Ca<sub>4</sub>Sb<sub>2</sub>S (I4/mmm) | r2SCAN+rVV10 | electron density of states mass: 0.41 m_e | effective density of conduction states at 300 K: 6.6e+18 per cm³ | distance to the next conduction band: 0.08 eV | hole mass: 0.43 m_e | hole density of states mass: 0.52 m_e | effective density of valence states at 300 K: 9.4e+18 per cm³
RbPrTe4 (P4/nbm) | r2SCAN+rVV10 | electron density of states mass: 2.2 m_e | effective density of conduction states at 300 K: 8.2e+19 per cm³ | distance to the next conduction band: 0.21 eV | hole mass: 0.40 m_e | hole density of states mass: 0.86 m_e | effective density of valence states at 300 K: 2e+19 per cm³
C<sub>7</sub>H<sub>8</sub>N<sub>2</sub>O (P2<sub>1</sub>) | r2SCAN+rVV10 | electron density of states mass: 3.6 m_e | effective density of conduction states at 300 K: 1.7e+20 per cm³ | distance to the next conduction band: 0.12 eV | hole mass: 3.6 m_e | hole density of states mass: 5.6 m_e | effective density of valence states at 300 K: 3.3e+20 per cm³
ScSbO<sub>4</sub> (C2/c) | r2SCAN | electron density of states mass: 0.49 m_e | effective density of conduction states at 300 K: 8.5e+18 per cm³ | distance to the next conduction band: 0.73 eV | hole mass: 3.9 m_e | hole density of states mass: 4.4 m_e | effective density of valence states at 300 K: 2.3e+20 per cm³
InCa<sub>3</sub>N<sub>3</sub> (P6<sub>3</sub>/m) | r2SCAN | electron density of states mass: 0.24 m_e | effective density of conduction states at 300 K: 3e+18 per cm³ | distance to the next conduction band: 1.25 eV | hole mass: 1.4 m_e | hole density of states mass: 5.5 m_e | effective density of valence states at 300 K: 3.3e+20 per cm³
CoLi<sub>6</sub>Cl<sub>8</sub> (Fm-3m) | r2SCAN+U | electron density of states mass: 19 m_e | effective density of conduction states at 300 K: 2.1e+21 per cm³ | distance to the next conduction band of its spin: 0.64 eV | hole mass: 2.3 m_e | hole density of states mass: 3.3 m_e | effective density of valence states at 300 K: 1.5e+20 per cm³
TmPS (Pnma) | r2SCAN | electron density of states mass: 0.84 m_e | effective density of conduction states at 300 K: 1.9e+19 per cm³ | distance to the next conduction band: 0.00 eV | hole mass: 0.32 m_e | hole density of states mass: 0.94 m_e | effective density of valence states at 300 K: 2.3e+19 per cm³
Cu<sub>5</sub>AgF<sub>12</sub> (P-1) | r2SCAN | electron density of states mass: 9.4 m_e | effective density of conduction states at 300 K: 7.3e+20 per cm³ | distance to the next conduction band of its spin: 0.85 eV | hole mass: 8.7 m_e | hole density of states mass: 6.1 m_e | effective density of valence states at 300 K: 3.8e+20 per cm³
Cu<sub>2</sub>La<sub>2</sub>O<sub>5</sub> (Pbam) | r2SCAN | electron density of states mass: 2.9 m_e | effective density of conduction states at 300 K: 1.2e+20 per cm³ | distance to the next conduction band of its spin: 0.00 eV | hole mass: 2.8 m_e | hole density of states mass: 6.3 m_e | effective density of valence states at 300 K: 4e+20 per cm³
SnBa<sub>2</sub>Se<sub>3</sub>F<sub>2</sub> (Pnma) | r2SCAN+rVV10 | electron density of states mass: 1.2 m_e | effective density of conduction states at 300 K: 3.3e+19 per cm³ | distance to the next conduction band: 0.00 eV | hole mass: 1.4 m_e | hole density of states mass: 2.5 m_e | effective density of valence states at 300 K: 1e+20 per cm³
Mg2AtBr3 (P-3m1) | r2SCAN+rVV10 | electron density of states mass: 0.26 m_e | effective density of conduction states at 300 K: 3.4e+18 per cm³ | distance to the next conduction band: 0.66 eV | hole mass: 1.5 m_e | hole density of states mass: 6.2 m_e | effective density of valence states at 300 K: 3.9e+20 per cm³
Gd<sub>2</sub>Ba<sub>2</sub>O<sub>5</sub> (P4mm) | r2SCAN | electron density of states mass: 0.79 m_e | effective density of conduction states at 300 K: 1.7e+19 per cm³ | distance to the next conduction band of its spin: 0.26 eV | hole mass: 1.0 m_e | hole density of states mass: 6.8 m_e | effective density of valence states at 300 K: 4.4e+20 per cm³